First-principles data

[r2SCAN+rVV10] hydroxylated anatase TiO2(001), with 4.7 terminal OH per nm², after replacing 0.8 OH per nm² by Br, 1.28 nm² cell (remark: a rebuilt layer, which a real surface needn't reach; from a provisional projection): mean Br-Ti ICOHP for added Br bonded to 1 Ti = -3.41 eV, average Br–Ti ICOBI of added Br atoms coordinated to 1 Ti = 0.74